Computed values

Calculations on breaking of the Si-O bond in Si(OH)3-OAl(OH)3⁻ by OH⁻ in aqueous solution, with the anion as a cluster model of a silicate of Al (3 additional explicit water molecules, 1 M etchant, associative mechanism) with PBE0-D3(BJ)/SMD//B3LYP-D4 (remark: this method missed its lab check; continuum solvation is poor at so high a charge; includes the metal's uptake of water; the metal may hold too few waters; forms with a further bridge, which can be much lower, were left out) yield a Gibbs energy of the second intermediate relative to the separated reactants (adduct, 25 °C) of 63.2 kJ/mol. Calculations on the aqueous cleavage of the Si-O bond of Si-OH at a corner of the cage Si4O6, whose other corners bear H (a cluster model of SiO2) by water (helped by H3PO4) (3 additional explicit water molecules, 1 M etchant, associative mechanism) with ωB97M-V/C-PCM//B3LYP-D4 (remark: this method missed its lab check; a structure keeps a stray imaginary mode) yield a Gibbs energy of the second intermediate relative to the separated reactants (adduct, 25 °C) of 65.8 kJ/mol.